Simulation summary

Crystal; Space group; Theory; Remark; Mixing enthalpy with respect to I4/m Co4Ni and I4/m Cu4Ni [meV per atom]
CoCu3Ni; Cm; r2SCAN+rVV10; doubtful: the cell and its end members may not have kept one structure; 84.88